First-principles data

Calculations on CH3CHI adsorbed on Ru(0001) precovered with 2.9 tmm per nm² (1.02 nm² cell, tmm: trimethylenemethane) with r2SCAN+rVV10//rev-vdW-DF2 (remark: the same calculation in rev-vdW-DF2 missed its lab check on clean surfaces) yield an E<sub>form</sub> (ref. CH<sub>4</sub>(g), HI(g), H<sub>2</sub>(g)) of 1.55 eV and a change in adsorbate binding energy from the clean surface (positive = weakened, negative = strengthened) of -0.38 eV. Calculations on the splitting of surface-bound CoCl<sub>2</sub> into surface-bound CoCl and Cl on the Al/Co-terminated (110) face of CoAl already carrying 5.5 C<sub>2</sub>H<sub>5</sub> adsorbates per square nanometer (0.91 nm² surface supercell) with r2SCAN+rVV10//rev-vdW-DF2 (remark: the same calculation in rev-vdW-DF2 missed its lab check on clean surfaces' barriers; the energy of spin polarization is rev-vdW-DF2's; the layer rearranges into a higher form than its reference, and a lower one may exist; the saddle has no imaginary mode on a rigid slab; the search may have missed a lower arrangement of the layer; the slab's lower magnetic state isn't used; may be off by tenths of an eV, from the treatment of spin) yield an intrinsic activation energy of the surface step, from the adsorbed reactant of 0.10 eV. Calculations on a surface Ge atom (bonded to Si and 2 Ge, and to O of the adsorbate; 0.6 Å below the adsorbate-free surface's top heavy atom) beside intact adsorbed O2 on p(2×2) asymmetric-dimer phase of clean Si<sub>0.5</sub>Ge<sub>0.5</sub>(100) (θ = 0.82 nm⁻²) with r2SCAN ΔSCF on r2SCAN+rVV10 geometries (remark: one random arrangement of the alloy; a 3p hole stands in for the 3d one; at best metastable, as a reacted form is lower) yield a Ge 3d5/2 BE (vs. E<sub>vac</sub> of the adsorbate-free surface, one-point calibration to experiment) of 34.30 eV, a Ge 3d5/2 binding energy shift relative to the substrate peak of 0.38 eV, a Ge 3d5/2 CLS in the initial-state approximation, relative to the substrate peak of 0.26 eV and a final-state relaxation term in BE(Ge 3d5/2) − BE(substrate Ge 3d5/2) of 0.12 eV. With PBEsol on HSE06 geometries, we obtain for an Au-for-Ga substitution in 3C-gallium phosphide (charge -1, spin 1/2, about Cs symmetry, nucleus: Ga with 4 P at 2.35 to 2.38 Å, 5.87 Å from the atom with the most spin, mean of 2 alike) a N↑ − N↓ in the atom's Voronoi cell of 0.019 electrons.